ordered W0.5Mo0.5Te2 [Pmmn], under uniaxial strain of +1.5% in the [001] direction by rVV10 => lattice constant a 3.588 Å, lattice constant b 14.19 Å, lattice constant c 6.328 Å, density 8.148 g/cm³, mean distance to the nearest neighbour 2.767 Å, shortest distance from Mo to its first shell of neighbours 2.765 Å
PbVGe2 [P3m1] by PET-OMat-S (machine-learned potential) => volume 24 Å³/atom
Ba2TiSnO6 [P4/mmm], under uniaxial strain of +2.4% in the [001] direction by rigid-ion Morse (force field) => energy relative to the unstrained cell 3.930 meV/atom, uniaxial stress, positive in tension 3.815 GPa
CdIn2SiO6 [I4/m] by DFT (LDA) => density 7.037 g/cm³, mean distance to the nearest neighbour 1.868 Å, lattice constant a 5.493 Å, lattice constant c 7.290 Å, mean distance from the Cd site to its 6 nearest neighbours 2.211 Å